DFT results

At the LDA level, Ca3Nb2O8 (R-3m) (remark: doubtful) shows a directionally averaged hole effective mass (harmonic mean) of 1.862 m0.

At the r2SCAN level, NaCrTe2 (R-3m) (on the lattice of AgCrTe2) shows a mean nearest-neighbour distance of 2.707 Å and an average distance from the Na site to its 2 nearest neighbors of 2.714 Å.